We ran rSCAN on Sn2PbSrO6 [I-42m, No. 121] and found that its electron effective mass is 0.40 m₀.

When MgPb2I6 [C2/m] is calculated with vdW-DF-C09, the electron effective mass is 0.40 m₀.

We ran DFT (PBEsol) on Al2In3NP4 [Cm, No. 8] and found that its electron effective mass is 0.09 m₀.

When K4Li2AlGaP4 [I222] is calculated with HSEsol, the electron effective mass is 0.67 m₀.

We ran r2SCAN+rVV10 on an atomically thin sheet of Pb2SrO2Cl2 [C2/m, No. 12] (layer count 3) and found that its electron effective mass is 0.54 m₀.

When an atomically thin sheet of ZrHfS2Se2 [C2/m, No. 12] (layer count 3) is calculated with rVV10, the electron effective mass is 0.46 m₀.

When an atomically thin sheet of In2Ca2S5 [P-3m1, No. 164] (layer count 2) is calculated with rSCAN, the electron effective mass is 0.21 m₀.

When HgCu2GeS3Se [Cm, No. 8] is calculated with r2SCAN meta-GGA (remark: doubtful: the gap is so narrow that the bands may be inverted), the electron effective mass is 0.06 m₀.

When Al2InSc2N5 [Imm2, No. 44] is calculated with r2SCAN meta-GGA, the electron effective mass is 0.46 m₀.

When TlCaTeI [R3m, No. 160] is calculated with r2SCAN meta-GGA, the electron effective mass is 0.98 m₀.

We ran HSE06 hybrid DFT on K2Mg2AsBi [P4mm, No. 99] and found that its electron effective mass is 0.13 m₀.

When Al8AsP3Sb4 [C2, No. 5] is calculated with DFT (PBEsol) (remark: doubtful), the electron effective mass is 0.32 m₀.

We ran DFT (PBEsol) on AgCuAs2O4 [P1, No. 1] and found that its electron effective mass is 1.39 m₀.

We ran PBEsol+D3(BJ) on H6InGaN2F6 [Cm, No. 8] and found that its electron effective mass is 0.56 m₀.

We ran AM05 on CdNa2SiSe3S [Cm, No. 8] and found that its electron effective mass is 0.21 m₀.

We ran HSE06 hybrid DFT on GaYI4 [C2/m, No. 12] (remark: doubtful) and found that its electron effective mass is 0.82 m₀.

We ran r2SCAN+D4 on In3Ga3P2As4 [Pm] and found that its electron effective mass is 0.05 m₀.

We ran HSE06 hybrid DFT on Ra2AsI [R-3m] (remark: doubtful) and found that its electron effective mass is 0.19 m₀.

When melilite-type strontium magnesium disilicate is calculated with DFT (PBEsol), the electron effective mass is 0.44 m₀.

We ran HISS+SOC on an atomically thin sheet of GaTaOCl4 [C2, No. 5] (thickness 1 layer) and found that its electron effective mass is 0.74 m₀.

We ran DFT (PBEsol) on Al4InAs4Sb [Imm2, No. 44] and found that its electron effective mass is 0.10 m₀.

When Ga3AlMg2Te8 [C2, No. 5] is calculated with DFT (PBEsol), the electron effective mass is 0.46 m₀.

When Sc2Se3 [R-3c] is calculated with DFT (PBEsol), the electron effective mass is 1.01 m₀.

When chalcopyrite zinc silicon arsenide is calculated with r2SCAN meta-GGA (remark: doubtful), the electron effective mass is 0.35 m₀.

When Bi4Ca4O8ICl3 [Cm, No. 8] is calculated with DFT (PBEsol), the electron effective mass is 0.74 m₀.

We ran DFT (PBEsol) on ScRbO2 [I-42d, No. 122] and found that its electron effective mass is 0.45 m₀.

When Zn2CdTe3 [Cmc21, No. 36] is calculated with HSE06 hybrid DFT, the electron effective mass is 0.11 m₀.

We ran mBJ on Mg4Ag2InGaS8 [Amm2] and found that its electron effective mass is 0.33 m₀.

We ran r2SCAN meta-GGA on SrBaGe2N4 [I-4, No. 82] and found that its electron effective mass is 0.32 m₀.

When Ga2In2BAs5 [I-4m2, No. 119] is calculated with TASK, the electron effective mass is 0.07 m₀.

When CaAg2GeF8 [Cmmm] is calculated with r2SCAN+SOC, the electron effective mass is 0.59 m₀.

We ran rVV10 on In2Te5(II) [C2/c] and found that its electron effective mass is 0.14 m₀.